First-principles data

When SrRuSn4 [I4/mcm] is calculated with r2SCAN, the formation energy is -0.3 eV/atom. We ran r2SCAN on DyAsSe [Pnma] and found that its formation energy is -1.7 eV/atom. When C9H10NO12Pr [P-1] is calculated with r²SCAN+rVV10, the formation energy is -1.1 eV/atom. We ran r2SCAN on Sc6RhSb2 [P-62m] and found that its formation energy is -0.8 eV/atom. When TiRh4Ir [Cmmm] is calculated with r2SCAN, the formation energy is -0.5 eV/atom. We ran r2SCAN on CaY2Si3O10 [P-1] and found that its formation energy is -3.4 eV/atom. When Tl2HgUI6 [P1] is calculated with r²SCAN+U, the formation energy is -0.8 eV/atom. When Ag2Zn7Ga2 [C2/m] is calculated with r2SCAN, the formation energy is 0.0 eV/atom. When EuHfS3 [Pnma] is calculated with r2SCAN, the formation energy is -2.1 eV/atom. When Ag5ZnGa8 [I-4] is calculated with r2SCAN, the formation energy is 0.1 eV/atom. We ran r2SCAN on TaMoCN [Imm2] and found that its formation energy is -0.7 eV/atom. We ran r2SCAN on MnAgZn4 [P4/mmm] and found that its formation energy is 0.0 eV/atom.